First-principles data

1T-niobium disulfide, neutral point defect V_S, +1% biaxial (0001) strain, 27-atom supercell, Nb-rich conditions | GGA-PBE (remark: doubtful: it includes the strain energy of another functional's geometry) | formation energy: 0.07 eV